First-principles data

[LDA] Ti3Co2Ag (space group P4/mmm): density of states within about 0.4 eV of the Fermi level = 1.391 states/eV per atom, largest spin moment on one atom = 0.000 μB
[r2SCAN] GaAl2As3 (space group I-4m2), +2.4% biaxial strain parallel to (110), zero out-of-plane strain: mean distance to the nearest neighbour = 2.495 Å, shortest distance from Ga to its first shell of neighbours = 2.499 Å, longest distance from Ga to its first shell of neighbours = 2.499 Å
[BLYP] Ta2ZrC3 (space group P4/nmm): density of states within about 0.4 eV of the Fermi level = 0.304 states/eV per atom
[PET-OMat-S (machine-learned potential)] AgCuHgPbTe4 (space group I-4): lowest optical phonon at the zone centre (negative if imaginary) = 30.60 cm⁻¹
[PBEsol] TaIr3Al2 (space group P4/mmm): density of states within about 0.4 eV of the Fermi level = 0.294 states/eV per atom
[BEEF-vdW] CaC4Se4 (space group I41/amd): calculated smallest direct gap = 1.151 eV
[PET-OMat-S (machine-learned potential)] BaAgSn (space group P4/nmm): shear modulus (Hill average) = 12.53 GPa, Young's modulus (Hill average) = 33.08 GPa, elastic constant C11 = 56.20 GPa, elastic constant C12 = 10.51 GPa, elastic constant C13 = 24.72 GPa, elastic constant C33 = 43.87 GPa
[HSE06+D3(BJ)] PtSSe (space group C2/m), +2.4% biaxial strain parallel to (100), zero out-of-plane strain: lowest optical phonon at the zone centre (negative if imaginary) = 102.2 cm⁻¹